Simulation summary

thermal ALD of Rh on Rh(111) from Rh(CH2CHCHCH2)Cp, then HI, then H2, doses: 10 Pa for 2 s then 100 Pa for 10 s then 100 Pa for 10 s, with 5 s purges by a mean-field microkinetic model on RPBE//rev-vdW-DF2 (worse than guessing on published processes) (remark: this model missed its lab check; the precursor already loosens a ligand as it lands; the model has no sink for the precursor's carbon, so any that stays limits growth; self-limited growth, with solid C favoured) → net growth per cycle of rhodium at a deposition temperature of 300 °C 0.16 atoms/nm², net growth per cycle of rhodium at a deposition temperature of 400 °C 0.54 atoms/nm²